Calculated properties

At the PBEsol+DMFT at 600 K level, Mn4Ta2O9 in P-3c1 (double counting: following, kelvin: 600) shows a magnetic ions' share of the states at the poorer edge of the gap by DMFT, taken as 0 if there is no gap or a wide band sets it of 2 %.
According to PBEsol+DMFT at 600 K, Cd1 Mn4 O5 in I4/m (double counting: following, kelvin: 600) has a magnetic ions' share of the states at the poorer edge of the gap by DMFT, taken as 0 if there is no gap or a wide band sets it of 0.0 % and a mean lasting moment of the Mn atoms by DMFT of 4.8 μB.
At the PBEsol+DMFT at 600 K with U = 12 eV level, H2 Ni1 O3 Sr3 in P4/mmm (u: 12.0, double counting: following, kelvin: 600) shows a magnetic ions' share of the states at the poorer edge of the gap by DMFT, taken as 0 if there is no gap or a wide band sets it of 0.0 %.
According to PBEsol+DMFT at 600 K, AlCrO3 in R3c (double counting: following, kelvin: 600) has a magnetic ions' share of the states at the poorer edge of the gap by DMFT, taken as 0 if there is no gap or a wide band sets it of 85 % and a mean lasting moment of the Cr atoms by DMFT of 2.9 μB.